kotoite-type Cd3(BO3)2, neutral missing Cd atom (VCd), cadmium-rich environment / r²SCAN / formation energy: 4.69 eV
Ca2 Co1 O6 Ta1 in P2_1/c, neutral missing O atom (VO), oxygen-rich environment / r²SCAN / formation energy: 4.81 eV
O3 Si1 V1 in R-3, neutral missing vanadium atom (Va_V), vanadium-rich environment / r²SCAN+U / formation energy: 1.75 eV
Ba2 N2 Zn1 in I4/mmm, neutral missing N atom (VN), nitrogen-rich environment / r²SCAN / formation energy: 1.17 eV
Ca1 K2 O6 Os1 in Fm-3m, neutral missing O atom (VO), oxygen-rich environment / r²SCAN / formation energy: 1.51 eV
W(AsO3)(AsO4) in P3, neutral O vacancy, O-rich / r²SCAN+U / formation energy: 1.33 eV
Ca7 Cd4 Sb4 Te5 in R-3m, neutral missing Te atom (VTe), tellurium-rich environment / r²SCAN+rVV10 / formation energy: 4.62 eV
Ag1 Rb2 Te4 V1 in Fddd, neutral missing Ag atom (Va_Ag), silver-rich environment / r²SCAN+rVV10 / formation energy: 0.69 eV
TiVInC in P63mc, neutral C vacancy, C-rich / r²SCAN / formation energy: 3.11 eV
Ga1 I4 Sn1 in C2/m, neutral missing Sn atom (VSn), tin-rich environment / r²SCAN / formation energy: 2.25 eV
Mn1 O6 Sr2 Ti1 in P4/mmm, neutral missing O atom (VO), oxygen-rich environment / GGA-PBEsol / formation energy: 2.79 eV
In1 Sc2 Te4 in Cmcm, neutral missing Te atom (VTe), tellurium-rich environment / r²SCAN+rVV10 / formation energy: 1.63 eV